Calculations on rhombohedral BiSb3Se3Te3 (R3m) with rev-vdW-DF2 yield a heat of formation of -0.22 eV per atom.
With revPBE, we obtain for LiAgIn2 (F-43m) a heat of formation of -0.11 eV per atom.
Calculations on tetragonal BAlN2 (P-4m2) with r2SCAN (remark: doubtful: it includes the strain energy of another functional's geometry) yield a heat of formation of -1.10 eV per atom.
With PBE, we obtain for trigonal InGa2As2Sb (P3m1) a heat of formation of -0.18 eV per atom.
With SCAN, we obtain for BaAl2TiO6 (P4/mmm) a heat of formation of -2.91 eV per atom.
Calculations on tetragonal Ti4CN (I-4m2) with SevenNet-l3i5 (machine-learned potential) yield a heat of formation of -0.99 eV per atom.
With PBEsol, we obtain for Pd2Cd (P63/mmc) (remark: doubtful: it includes the strain energy of another functional's geometry) a heat of formation of -0.12 eV per atom.
Calculations on trigonal ScGaAl2N4 (P3m1) with revPBE yield a heat of formation of -0.99 eV per atom.